Within r2SCAN+U, Mn₃Fe₂WP₆O₂₄ (space group P1) is found to have a calculated least direct gap of 0.77 eV and a calculated band gap with spin-orbit coupling of 0.75 eV.

Within HSE06, ordered Ba₀.₅Sr₀.₅NpO₃ (space group Cmmm) is found to have a calculated band gap of 2.96 eV.